Calculated properties

BaYAgSSe2 (Cmcm, no. 63) | DD-r2SCANH | computed widest gap near the Fermi level: 2.671 eV | computed gap between filled and empty levels: 2.671 eV
InSnI3 (Cmcm, no. 63), Cl_I center (site 2 of 2), on 1 of 18 sublattice sites | HSE12s | computed widest gap near the Fermi level: 2.215 eV | computed gap between filled and empty levels: 2.215 eV
PbPdF4 (I4/mcm, no. 140), Pd_i× center, 24-site supercell | MVS (remark: doubtful) | computed widest gap near the Fermi level: 0.984 eV
NiSeO4 (Cmcm, no. 63) | DFT-HSE06 | computed widest gap near the Fermi level: 4.082 eV | computed gap between filled and empty levels: 4.082 eV | largest spin moment on one atom: 1.755 μB
YScN2 (C2, no. 5), P_N center (site 1 of 3), on 1 of 24 sublattice sites | SCAN+rVV10 | computed widest gap near the Fermi level: 0.399 eV | computed gap between filled and empty levels: 0.399 eV
Y3Sc2InN6 (P-3m1, no. 164), Vac_N× center (next to 3 Sc and 3 Y), 48-site supercell | DFT-r2SCAN | computed widest gap near the Fermi level: 0.560 eV | computed gap between filled and empty levels: 0.000 eV
pyrite PtN2, Cr_Pt center, on 1 of 8 sublattice sites | MN15 (remark: doubtful: the moment doesn't fit the electron count, so bands are partly filled on this k-mesh) | computed widest gap near the Fermi level: 2.290 eV | computed gap between filled and empty levels: 0.000 eV | net spin moment of the cell: 3.25 μB | largest spin moment on one atom: 3.092 μB
HfSnO4 (Pmn21, no. 31), La_Hf center, on 1 of 4 sublattice sites | DFT-PBEsol | computed widest gap near the Fermi level: 2.170 eV | computed gap between filled and empty levels: 0.000 eV
rhombohedral Bi2Se3 (R-3m), Lu substituting for Bi, 1 in 14 | HSE06+D3(BJ) | computed widest gap near the Fermi level: 1.057 eV | computed gap between filled and empty levels: 1.057 eV; vs expt.: undoped Bi2Se3 (tetradymite, R-3m): band gap 0.27 eV (298 K)
Ba4Sn3O10 (I4/mmm, no. 139) | AM05 | computed widest gap near the Fermi level: 1.250 eV | computed gap between filled and empty levels: 1.250 eV
InS (Pnnm, no. 58), Bi_In center, on 1 of 16 sublattice sites | r2SCANh+SOC | computed widest gap near the Fermi level: 0.938 eV | computed gap between filled and empty levels: 0.938 eV; vs expt.: undoped InS (β, orthorhombic, Pnnm): band gap 2.07 eV (indirect)
Ba2LaNbO6 (R-3, no. 148), Vac_Ba× center, 30-site supercell | DD-r2SCANH | computed widest gap near the Fermi level: 5.296 eV | computed gap between filled and empty levels: 5.296 eV